{"formula": "WPtNi", "sg": "I4mm", "case": "(110) surface, 3.8 Å thick layer", "xc": "PBEsol", "average DOS within approximately ±0.2 eV of the Fermi level [states/eV per atom]": 1.069}
{"formula": "CoPt₄Cu₅", "sg": "P-1", "xc": "HSE06", "average DOS within approximately ±0.2 eV of the Fermi level [states/eV per atom]": 0.309, "spin polarization ratio near the Fermi energy [%]": -6.21, "highest spin magnetic moment among all atomic sites [μ_B]": 2.529}
{"formula": "Co₂ZnAl₃", "sg": "P4/mmm", "case": "(110) surface, 8.1 Å thick layer", "xc": "HSE06", "average DOS within approximately ±0.2 eV of the Fermi level [states/eV per atom]": 0.193, "spin polarization ratio near the Fermi energy [%]": -22.37, "highest spin magnetic moment among all atomic sites [μ_B]": 1.638}
{"formula": "Bi₃AsSe₂", "sg": "C2/c", "case": "(010) surface, 6.9 Å thick layer", "xc": "HISS", "remark": "doubtful", "average DOS within approximately ±0.2 eV of the Fermi level [states/eV per atom]": 0.281}
{"formula": "MgLa2Co2", "sg": "C2/m", "case": "(100) surface, 8.7 Å film", "xc": "HSE06", "average DOS within approximately ±0.2 eV of the Fermi level [states/eV per atom]": 0.476}
{"formula": "NiSb₂", "sg": "Pa-3", "case": "(001) surface, 6.2 Å thick layer", "xc": "PBEsol", "average DOS within approximately ±0.2 eV of the Fermi level [states/eV per atom]": 0.321}
{"formula": "MgYPt2Si2", "sg": "P-3m1", "xc": "v2-sregTM", "average DOS within approximately ±0.2 eV of the Fermi level [states/eV per atom]": 0.383}
{"formula": "Sc2AgGa2", "sg": "C2/m", "case": "(010) surface, 4.2 Å film", "xc": "rMS-RPBEl", "average DOS within approximately ±0.2 eV of the Fermi level [states/eV per atom]": 1.043}
{"formula": "MgRuCoSi", "sg": "F-43m", "case": "(110) surface, 10.3 Å film", "xc": "PBEsol", "average DOS within approximately ±0.2 eV of the Fermi level [states/eV per atom]": 0.899}
{"formula": "NbMoSe₃Te", "sg": "Pmn2₁", "case": "atomically thin sheet, number of layers: 1", "xc": "rVV10", "average DOS within approximately ±0.2 eV of the Fermi level [states/eV per atom]": 0.914}
{"formula": "SrZn₃", "sg": "R-3m", "xc": "OFR2", "average DOS within approximately ±0.2 eV of the Fermi level [states/eV per atom]": 0.477, "Fermi-surface average of v_F [10⁵ m/s]": 6.775}
{"formula": "Mn₂Fe", "sg": "C2/m", "case": "(100) surface, 13.0 Å thick layer", "xc": "PBEsol", "remark": "doubtful", "average DOS within approximately ±0.2 eV of the Fermi level [states/eV per atom]": 1.202, "spin polarization ratio near the Fermi energy [%]": -1.69, "highest spin magnetic moment among all atomic sites [μ_B]": 2.411}
{"formula": "Ta₅Mo", "sg": "P-3m1", "case": "(10-10) surface, 4.0 Å thick layer", "xc": "LDA", "average DOS within approximately ±0.2 eV of the Fermi level [states/eV per atom]": 1.538}
{"formula": "Nb₃Au₂", "case": "(110)-oriented slab, ~10 Å thick, outermost Nb replaced by V", "xc": "r2SCAN", "average DOS within approximately ±0.2 eV of the Fermi level [states/eV per atom]": 0.738}
{"formula": "Sc₃RhPd₂Ga₃", "sg": "P-62m", "case": "(10-10) surface, 19.0 Å thick layer", "xc": "PBEsol", "average DOS within approximately ±0.2 eV of the Fermi level [states/eV per atom]": 0.679}
{"formula": "TiNbAl", "sg": "P63/mmc", "case": "(11-20) surface, 9.2 Å film", "xc": "r²SCAN+rVV10", "average DOS within approximately ±0.2 eV of the Fermi level [states/eV per atom]": 0.876}
{"formula": "HfTi₆Sn₄", "sg": "R-3m", "case": "(10-11) surface, 9.5 Å thick layer", "xc": "PBEsol", "average DOS within approximately ±0.2 eV of the Fermi level [states/eV per atom]": 1.060}
{"formula": "BaPtPdIn₂", "sg": "P4/nmm", "case": "(100) surface, 4.7 Å thick layer", "xc": "HSE06", "remark": "doubtful", "average DOS within approximately ±0.2 eV of the Fermi level [states/eV per atom]": 0.380}
{"formula": "HfPd3", "sg": "R-3m", "case": "(0001) surface, 18.3 Å film", "xc": "r²SCAN+D3(BJ)", "average DOS within approximately ±0.2 eV of the Fermi level [states/eV per atom]": 0.134}
{"formula": "BaCoF₆", "sg": "R-3m", "xc": "PBEsol", "average DOS within approximately ±0.2 eV of the Fermi level [states/eV per atom]": 0.852, "spin polarization ratio near the Fermi energy [%]": -99.98, "highest spin magnetic moment among all atomic sites [μ_B]": 0.744}
{"formula": "MgPtPdAl", "sg": "F-43m", "case": "(110) surface, 4.4 Å thick layer", "xc": "HSE06", "average DOS within approximately ±0.2 eV of the Fermi level [states/eV per atom]": 0.386}
{"formula": "GdCr2Si2", "sg": "I4/mmm", "case": "(100) surface, 7.6 Å film", "xc": "r2SCAN", "average DOS within approximately ±0.2 eV of the Fermi level [states/eV per atom]": 0.695, "spin polarization ratio near the Fermi energy [%]": 30.78, "highest spin magnetic moment among all atomic sites [μ_B]": 6.982}
{"formula": "IrIn", "sg": "C2/m", "case": "(010) surface, 6.7 Å thick layer", "xc": "LDA", "average DOS within approximately ±0.2 eV of the Fermi level [states/eV per atom]": 0.779}
{"formula": "Ca₂LaN₂", "sg": "R-3m", "case": "(11-20) surface, 5.5 Å thick layer", "xc": "r2SCAN", "average DOS within approximately ±0.2 eV of the Fermi level [states/eV per atom]": 0.310}
{"formula": "ScCoC₂", "sg": "P4/nmm", "xc": "r2SCAN", "average DOS within approximately ±0.2 eV of the Fermi level [states/eV per atom]": 0.135}
{"formula": "AgAl₃", "sg": "Pmmn", "case": "(010) surface, 6.0 Å thick layer", "xc": "PBEsol", "remark": "doubtful", "average DOS within approximately ±0.2 eV of the Fermi level [states/eV per atom]": 0.488}
{"formula": "Mg₂IrSi₂", "sg": "P4/mbm", "case": "(100) surface, 9.3 Å thick layer", "xc": "HSE12s+SOC", "average DOS within approximately ±0.2 eV of the Fermi level [states/eV per atom]": 0.344}
{"formula": "PdZn₃", "sg": "I4/mmm", "case": "(100) surface, 7.4 Å thick layer", "xc": "r2SCAN", "average DOS within approximately ±0.2 eV of the Fermi level [states/eV per atom]": 0.276}
{"formula": "TaRh2Al", "sg": "P4/mmm", "case": "(110) surface, 10.2 Å film", "xc": "r²SCAN+SOC", "average DOS within approximately ±0.2 eV of the Fermi level [states/eV per atom]": 0.649}
{"formula": "SrAg2GaS4", "sg": "I-42m", "case": "(100) surface, 6.7 Å film", "xc": "r2SCAN", "average DOS within approximately ±0.2 eV of the Fermi level [states/eV per atom]": 0.553}
{"formula": "SrLa4Ag5", "sg": "P4/mmm", "case": "(110) surface, 8.0 Å film", "xc": "PBEsol", "average DOS within approximately ±0.2 eV of the Fermi level [states/eV per atom]": 1.133}
{"formula": "TaPt₅", "sg": "C2/m", "xc": "HSE06", "average DOS within approximately ±0.2 eV of the Fermi level [states/eV per atom]": 0.436}